- amorphous SiO2 with 4.1 Si-CH3 per nm², etch step (*O)3Si(CH3) + HF(g) + H2O(g) → (*O)3SiF + CH4(g) + H2O(g) (HF replacing CH3, with H2O as the proton's relay), 1.45 nm² cell, Si site starting with 1.62, 1.64 and 1.67 Å bonds to O and one 1.85 Å bond to C: ωB97M-V//r2SCAN+rVV10 with a CCSD(T) cluster correction (remark: not checked against measurements; one patch of a glass that a learned potential made; one site of one small amorphous model) initial-state coadsorption energy E_coads for both molecules (negative values indicate binding) -0.89 eV